Formula	Space group	System	measured	Theory	Result
O6Ti3V	Pm, No. 6	-	-	SCAN	net magnetization 0.04 Bohr magnetons per atom
Y5Ni2Bi	I4/mcm	-	-	PBEsol	cell volume per atom 24.1 Å³ per atom
WRuO4	Cmmm	-2% biaxial strain in the (010) plane	-	PBEsol	cell volume per atom 10.3 Å³ per atom
NiPd	R-3m, No. 166	keeping the NiFe lattice	-	LAK	DOS within ~0.2 eV of E_F 0.888 states/eV per atom; mean Fermi velocity ⟨v_F⟩ 4.138 10⁵ m/s; spin polarisation in the vicinity of the Fermi level -63.98 %; highest spin moment of any atom 0.842 Bohr magnetons
Pt2S3Tl	P-3m1, No. 164	+0.75% equibiaxial strain in (0001)	-	PBE	a-axis length 7.256 Å; length of lattice vector c 6.174 Å; D_calc 8.148 g/cm^3; mean distance to the closest neighbouring atom 2.492 Å; shortest S–neighbor distance in the first coordination shell 2.363 Å; longest S bond length in the first coordination shell 2.425 Å
ordered Cd0.5Zn0.5S	P3m1, No. 156	-	-	Stillinger-Weber (force field)	C44 31.84 GPa; ν_VRH 0.292; longitudinal acoustic velocity (polycrystalline average) 5.360 km/s; shear sound speed (polycrystalline) 2.907 km/s; Debye characteristic temperature from elastic data 343.8 K
tantalum(V) oxide	Pmmn, No. 59	-	Ta2O5 (phase not stated): formation enthalpy -2050 kJ/mol (298 K)	optB88-vdW	formation energy from the elements -3.15 eV atom⁻¹
ordered Ge0.125Si0.875	I-42m, No. 121	-	-	r2SCAN	bulk modulus B 95 GPa